HfF₄ + SiH₂I₂ → HfF₃I + SiH₂FI TS (ligand exchange, gas phase), on the S = 0 spin surface by ωB97X-D3(BJ) → forming Si–F bond length 1.80 Å, Mayer bond order of the incipient Si···F bond 0.60